Task: estimate the MACE-MPA-0 (machine-learned potential) result for Au2HgSiS3Se in Cm (remark: doubtful: it relaxed to a cell whose proportions differ from the given one's by over 8%).
Answer: G_Hill 7.67 GPa, Young's modulus (Voigt–Reuss–Hill average) 20.52 GPa, Hill-averaged Poisson ratio 0.339, longitudinal acoustic velocity (polycrystalline average) 2.186 km s⁻¹, polycrystalline transverse sound velocity 1.080 km s⁻¹ and elastic-constant Debye temperature TD 123.1 K

Task: estimate the DFT-HSE06 result for U3O8 in Cmmm, orthorhombic (started as Cmmm).
Answer: largest local spin magnetic moment μ_spin 0.837 μB

Task: estimate the MS-PBEl result for Ag2GeTe3 in Cmc2_1, orthorhombic (-3% biaxial strain in the (100) plane) (remark: doubtful: the gap is so narrow that the bands may be crossed or inverted).
Answer: computed lowest direct band-gap energy E_dir 0.107 eV

Task: estimate the SevenNet-l3i5 (machine-learned potential) result for Cu4Rh in I4/m, tetragonal.
Answer: mean atomic volume 12.4 Å^3/atom

Q: What does WC give for Ni3Au6Sn2Bi in P3m1?
A: The mean density of states in a window of roughly ±0.4 eV centred on EF is 0.527 states/eV per atom.

Q: What does DFT-r2SCAN give for HfPd8 in I4/mmm, tetragonal?
A: The mean atomic volume is 15.3 Å^3/atom.

Task: estimate the rev-vdW-DF2+SOC result for VNi in Pm-3m, cubic.
Answer: mean density of states in a window of roughly ±0.2 eV centred on EF 1.743 states/eV per atom, largest local spin magnetic moment μ_spin 0.807 μB and largest magnitude of the atomic orbital moment μL 0.015 μB

Task: estimate the SevenNet-0+D3(BJ) (machine-learned potential) result for C5H13Cl3N2Mg in P2_1, monoclinic.
Answer: mean atomic volume 10.6 Å^3/atom

Q: What does HSEsol give for B2 RuGa in Pm-3m, cubic (-1.5% biaxial strain in the (001) plane)?
A: The mean density of states in a window of roughly ±0.2 eV centred on EF is 0.516 states/eV per atom and the average vF is 8.404 10⁵ m/s.

Q: What does DFT-r2SCAN give for Al8Sn in I4/mmm, tetragonal?
A: The mean atomic volume is 17.2 Å^3/atom.

Task: estimate the SCAN result for YGe3 in I4/mmm, tetragonal.
Answer: mean density of states in a window of roughly ±0.4 eV centred on EF 0.407 states/eV per atom

Q: What does PET-OMAD-S (machine-learned potential) give for BeHg2Zn2S5 in C222_1, orthorhombic?
A: The G_Hill is 26.45 GPa, the Young's modulus (Voigt–Reuss–Hill average) is 70.64 GPa, the Hill-averaged Poisson ratio is 0.335, the longitudinal acoustic velocity (polycrystalline average) is 4.303 km s⁻¹, the polycrystalline transverse sound velocity is 2.143 km s⁻¹ and the elastic-constant Debye temperature TD is 262.8 K.

Q: What does rigid-ion Morse (force field) give for Ni2GeO4 in Fd-3m, cubic (-1.5% uniaxial strain along [110])?
A: The mean atomic volume is 10.1 Å^3/atom.

Q: What does BLYP give for TaNi7 in Fm-3m, cubic?
A: The computed band gap is 0.00 eV.

Q: What does DFT-PBEsol give for Nb2SeS in Cm (-2% biaxial strain in the (001) plane)?
A: The mean density of states in a window of roughly ±0.4 eV centred on EF is 0.617 states/eV per atom, the energy relative to the unstrained structure is 14.52 meV per atom and the mean biaxial stress (tension positive) is -6.905 GPa.

Task: estimate the r2SCAN0 result for chalcopyrite AgAlSe2 (+1.6% uniaxial strain along [110]).
Answer: computed band gap 3.27 eV
In the lab, unstrained AgAlSe2 (chalcopyrite, I-42d) shows a band gap of 2.55 eV.